Simulation summary

## Si(111) covered by 1 ML H (one per top Si atom), etch step Br2(g) → Br (on a further H) + Br (on a further Si), with the surface's Si-Si and Si-H parted, which frees HBr (the first reaction of Br2 near the Si-Si back bond of (*Si)2SiBr2; once the site has reacted with 1 HBr), in-plane supercell area: 1.15 nm2
r2SCAN+rVV10 results
remark: this method missed its lab check on barriers; another bond may react more easily
ΔE‡ relative to the adsorbed state: 0.78 eV
energy of the TS referenced to the separated reactants: 0.37 eV
reverse activation barrier, Ea,rev: 0.45 eV
largest cumulative energy rise between any state and a later one on the reaction pathway: 0.78 eV

## OH-terminated amorphous SiO2 (4.1 OH nm⁻²), reaction O-H* + Ru(tmm)(CO)3 → O-Ru(CO)3(tmm·H)* (Ru(tmm)(CO)3 = tricarbonyl(trimethylenemethane)ruthenium), 1.45 nm² periodic slab model
HSE06-D3(BJ)//r2SCAN+rVV10 results
remark: r2SCAN+rVV10 missed its lab check on barriers; one patch of a glass that a learned potential made; the reference surface relaxed to a lower form; the slab has a lower form
ΔE‡ (from the adsorbed state): 1.05 eV
transition-state energy referenced to the reactants at infinite separation: 0.12 eV